First-principles data

the reaction Ir(MeCp)(chd)* → Ir(cyclo[CH2CHCHCHCHCH])(MeCp)* + H* on Ir(111) precovered with 5.6 CO per nm² (1.61 nm² cell, chd: 1,3-cyclohexadiene) was studied in harmonic transition-state theory on rev-vdW-DF2 (remark: this method missed its lab check on clean surfaces' barriers; any barrier to entering the layer is left out; may be too fast, as any rise to the separated fragments isn't counted), where its log10(sr) at 300 °C, with sr the reactive sticking coefficient without blocking by the layer equals 0.0.
RhCl(CO)2* → Rh(CO)2* + Cl* on Rh(211) already carrying 7.5 × 10¹⁴ CH3/cm² (1.07 nm² cell) was studied in harmonic transition-state theory on optB88-vdW//rev-vdW-DF2 (remark: the same calculation in rev-vdW-DF2 missed its lab check on clean surfaces' barriers; the barrier may be too high, as the path starts above the reactants' lowest state; the saddle has no imaginary mode on a rigid slab; may be too fast, as any rise to the separated fragments isn't counted), where its log10(sr) at 300 °C, with sr the reactive sticking coefficient without blocking by the layer equals 0.0.